Computed values

- HfMnBi in P4/nmm: r2SCAN meta-GGA net moment 0.0 μB per atom